compound; system; functional; remark; result
substitutional defect (CH3)_Se in an unsupported 2H-MoSe2 monolayer; -; HSE06 hybrid DFT; "the same atoms are lower as another defect; the spin is unsure; such sites, shapes and spins missed their lab check"; net spin moment (charge -1) 2 μB
an O vacancy with added H near the interface of Al2O3 on 4H-SiC(0001); 0.8 Å into the amorphous Al2O3 from interface 1, the Si face, (0001), of 4H-SiC against Al2O3; HSE06 hybrid DFT; one site in one model; "net spin moment (charge state +1) 0.00 μB; length of the H atom's shortest bond, to Si (charge state +1) 1.524 Å; intrinsic atomic orbital (IAO) charge of the H atom (charge state +1) -0.17 e"
interstitial O defect in the near-interface region of a SiO2/4H-SiC(11-20) stack; site in a-SiO2 at 0.8 Å from interface no. 1, coordinated by 2 Si in the +1 state and by 2 Si in the -2 state; HSE06 hybrid DFT; "one site in one model; its rebonding leaves an atom further out short of a bond; the defect moves or rebonds away from this site; its depth differs with its charge"; "net spin moment (charge state -2) 0.00 μB; length of the O atom's shortest bond, to Si (charge state -2) 1.580 Å; intrinsic atomic orbital (IAO) charge of the O atom (charge state -2) -0.93 e"
near-interface O vacancy in a-SiO2/β-Ga2O3(-201); 3.8 Å from interface 2 on the β-Ga2O3 side, 3-fold Ga-coordinated site; HSE06 hybrid DFT; one site in one model; "net spin moment (charge state +1) 1 μB; shortest distance across the vacancy, Ga-Ga (charge state +1) 2.83 Å; largest Hirshfeld spin of one atom, on Ga (charge state +1) 0.30 μB"
W replacing Si near the interface of Si4O5N2 on Si(001); a-Si4O5N2 side, 1.4 Å from interface 2, local coordination 1 N + 3 O; HSE06 hybrid DFT; "one site in one model; its rebonding leaves an atom further out short of a bond"; "net spin moment (charge state -1) 1 μB; length of the W atom's shortest bond, to O (charge state -1) 1.808 Å; intrinsic atomic orbital (IAO) charge of the W atom (charge state -1) 1.52 e; largest Hirshfeld spin of one atom, on W (charge state -1) 0.76 μB"
one N atom on suspended single-layer hexagonal BN containing a one-ring (six-atom) vacancy with 6 edge atoms each passivated by a single H; activated complex for permeation; rev-vdW-DF2 on r2SCAN+rVV10 geometries; changing places with one of the sheet's atoms may be far easier; net spin moment 3 μB
oxygen vacancy (V_O) in the vicinity of the GeO2/Ge(001) interface; within a-GeO2, 1.9 Å beyond interface 1, first shell of 2 Ge; HSE06 hybrid DFT; one site in one model; "net spin moment (charge state 0) 0.00 μB; shortest distance across the vacancy, Ge-Ge (charge state 0) 2.41 Å"
V_As with 2 F added near the interface of Al2O3 on As-terminated In0.5Ga0.5As(001); top interface Al2O3/In0.5Ga0.5As(001) with As termination, no. 1, 1.1 Å on the In0.5Ga0.5As side; HSE06 hybrid DFT; one site in one model; net spin moment (charge state +1) 0.00 μB
an adatom of Cs on free-standing monolayer 2H-MoS2; -; HSE06 hybrid DFT; "a carrier spreads over the cell; such sites, shapes and spins missed their lab check"; "net spin moment (charge 0) 1 μB; distance from the Cs atom to its nearest neighbour, S (charge 0) 3.44 Å; height of the Cs atom above the sheet's outer atomic plane (charge 0) 2.89 Å; Bader charge of the Cs atom (charge 0) 0.91 e"